Computed values

## CH3C(O)CHC(CH2)O adsorbed on the Ru(0001) surface
rev-vdW-DF2 results
sum of net atomic Bader charges over the adsorbate: -0.91 e
work-function difference between the surface with and without the adsorbate, one adsorbate per 1.02 nm²: -0.68 eV
highest adsorbate normal-mode frequency (harmonic approximation): 3092 cm-1